{"compound": "monoclinic Hf₃Nb₂Mo₃N₈", "space_group": "Pm, monoclinic", "method": "PET-OMat-S (machine-learned potential)", "formation enthalpy [eV atom⁻¹]": -0.93}
{"compound": "Ta2NbN3", "space_group": "P-62m", "method": "MACE-MPA-0 (machine-learned potential)", "formation enthalpy [eV atom⁻¹]": -1.02}
{"compound": "rock-salt TaC", "space_group": "Fm-3m", "method": "PET-OMAD-S (machine-learned potential)", "formation enthalpy [eV atom⁻¹]": -0.69, "measured": "formation enthalpy -144.8 kJ/mol (rock-salt, 298 K)"}
{"compound": "orthorhombic WSi₂O₆", "space_group": "C222, orthorhombic", "method": "DFT-r2SCAN", "remark": "doubtful: it includes the strain energy of another functional's geometry", "formation enthalpy [eV atom⁻¹]": -2.47}
{"compound": "cubic RhCuAl₂", "space_group": "Fm3̄m, cubic", "method": "DFT-PBE", "formation enthalpy [eV atom⁻¹]": -0.61}
{"compound": "orthorhombic Hg₅Se₄Te", "space_group": "Imm2, orthorhombic", "method": "r²SCAN+D3(BJ)", "remark": "doubtful: it includes the strain energy of another functional's geometry", "formation enthalpy [eV atom⁻¹]": -0.25}
{"compound": "tetragonal Pb₂BiTaO₆", "space_group": "I4/m, tetragonal", "method": "MACE-MPA-0 (machine-learned potential)", "formation enthalpy [eV atom⁻¹]": -1.87}
{"compound": "tetragonal Na₂SnPbI₆", "space_group": "P4/mmm, tetragonal", "method": "DFT-PBEsol", "formation enthalpy [eV atom⁻¹]": -0.83}